DFT results

r2SCAN predicts that Rb2Mg(H2P2O7)2·2H2O (P-1, #2) has a gap slope with pressure of 144 meV/GPa, a computed gap slope with log volume of -3.20 eV, a computed least direct gap slope with log volume of -2.88 eV and a hydrostatic bulk modulus of 22.2 GPa.